crystal, space group, system, method, result
Zr4GaC2S, P-6m2, -, SevenNet-0 (machine-learned potential), lowest zone-centre optic mode frequency (negative when imaginary) 59.27 1/cm
Ga2AlN2As, P3m1, on the lattice of Ga2AlN2P, MACE-MPA-0 (machine-learned potential), lowest zone-centre optic mode frequency (negative when imaginary) 67.05 1/cm
ScCdNi4, F-43m, -, r2SCAN, lowest zone-centre optic mode frequency (negative when imaginary) 137.6 1/cm
Hf2PdAu3, P4mm, -, PBEsol, lowest zone-centre optic mode frequency (negative when imaginary) 69.49 1/cm; phonon-limited basal-plane resistivity at 300 K 13.94 micro-ohm cm; e-ph resistivity at 300 K (I ∥ c) 81.47 micro-ohm cm; electron-phonon interaction constant lambda 0.193; mean free path of electrons at 300 K 13.04 nm
Ba2AgAs, Fm-3m, -, PBEsol, lowest zone-centre optic mode frequency (negative when imaginary) 69.47 1/cm; linear birefringence (e-ray index minus o-ray index) 0.000
RbMg4Sb3, P4/mmm, at a pressure of 2 GPa, HISS+SOC, lowest zone-centre optic mode frequency (negative when imaginary) 53.03 1/cm
Ti3Ge, Pm-3n, -, PBEsol, lowest zone-centre optic mode frequency (negative when imaginary) 135.8 1/cm
Cs2AgAs, Cmcm, -, PET-OMAD-S (machine-learned potential), lowest zone-centre optic mode frequency (negative when imaginary) 41.53 1/cm
In4TeSe2S, Cm, -, r2SCAN+D3(BJ), lowest zone-centre optic mode frequency (negative when imaginary) 39.91 1/cm
Sc2WC2, C2/c, -, PBEsol, lowest zone-centre optic mode frequency (negative when imaginary) 144.8 1/cm; electron-phonon interaction constant lambda 0.303; mean free path of electrons at 300 K 6.317 nm
Ag7Sn, Fm-3m, biaxially strained by +1.5% in the (111) plane, N12, lowest zone-centre optic mode frequency (negative when imaginary) 62.82 1/cm
CsKAgSb, P21/m, -2.4% biaxial strain in the (001) plane, MACE-MPA-0 (machine-learned potential), lowest zone-centre optic mode frequency (negative when imaginary) 32.06 1/cm
Ti2VMoN2, Imm2, -, r2SCAN, lowest zone-centre optic mode frequency (negative when imaginary) 144.9 1/cm
Ta3Pd, Cmmm, -, PET-OMat-S (machine-learned potential), lowest zone-centre optic mode frequency (negative when imaginary) 50.12 1/cm
LiIrBi2O6, R3, biaxially strained by -3.6% in the (11-20) plane, PET-OMat-S (machine-learned potential), lowest zone-centre optic mode frequency (negative when imaginary) 90.59 1/cm
NiPt4Al5, P4/mmm, -, PBEsol, lowest zone-centre optic mode frequency (negative when imaginary) 46.72 1/cm
CaGeTe2, R-3m, -, PET-OMat-S (machine-learned potential), lowest zone-centre optic mode frequency (negative when imaginary) 59.20 1/cm
ZrPtNi4, F-43m, at a pressure of 5 GPa, r2SCAN, lowest zone-centre optic mode frequency (negative when imaginary) 134.1 1/cm
Ta5Ge, Cmmm, -, HSE06, lowest zone-centre optic mode frequency (negative when imaginary) 50.77 1/cm
ZnBiTe, Pmn2_1, same cell size and shape as NiBiTe, PBEsol, lowest zone-centre optic mode frequency (negative when imaginary) 19.82 1/cm
SnGe4C, P3m1, -, PBEsol, lowest zone-centre optic mode frequency (negative when imaginary) 41.34 1/cm
WZ GaAs, -, +6.75% shear deformation between [0001] and [11-20], HSE06, lowest zone-centre optic mode frequency (negative when imaginary) 60.66 1/cm
hexagonal Ga2S3, -, biaxially strained by +2% in the (11-20) plane, r2SCAN, lowest zone-centre optic mode frequency (negative when imaginary) 43.48 1/cm
Ba2AlAsO6, Fm-3m, -, MACE-MPA-0 (machine-learned potential), lowest zone-centre optic mode frequency (negative when imaginary) 144.6 1/cm